According to r²SCAN+U, WMoO<sub>6</sub> (Pca2<sub>1</sub>) has a calculated minimum vertical gap between the valence and conduction bands of 2.04 eV.

According to r²SCAN+U, CsHgFeF<sub>6</sub> (F-43m) has a calculated minimum vertical gap between the valence and conduction bands of 2.79 eV.

Measurements on PbF2 (CaF2 type, Fm-3m) find a band gap of 5.0 eV (approximate). At the PBE level, lead fluoride (P4<sub>1</sub>2<sub>1</sub>2) shows a calculated minimum vertical gap between the valence and conduction bands of 4.35 eV.

At the r2SCAN level, ThVS<sub>3</sub> (Pnma) shows a calculated minimum vertical gap between the valence and conduction bands of 1.21 eV.

According to HSE06, KNaS<sub>2</sub> (P6<sub>3</sub>/mmc) has a calculated minimum vertical gap between the valence and conduction bands of 2.29 eV.

At the HSE06 level, LiTaRhIn (F-43m) shows a calculated minimum vertical gap between the valence and conduction bands of 1.83 eV.

According to PBE+D3, Ag2CO3 (P1) has a calculated minimum vertical gap between the valence and conduction bands of 0.47 eV.

According to HSE06, Ba2AuI4Br (C2/m) has a calculated minimum vertical gap between the valence and conduction bands of 4.33 eV and a density of 4.92 g/cm³.

At the r²SCAN+rVV10 level, IrTeI (F-43m) shows a calculated minimum vertical gap between the valence and conduction bands of 1.08 eV.

According to HSE06, BaY2F8 (C2/m) has a calculated minimum vertical gap between the valence and conduction bands of 9.62 eV.

At the HSE06 level, KCuThTe3 (Cmcm) shows a calculated minimum vertical gap between the valence and conduction bands of 1.74 eV.

According to HSE06, LuAlSe<sub>3</sub> (Pnma) has a calculated minimum vertical gap between the valence and conduction bands of 2.49 eV.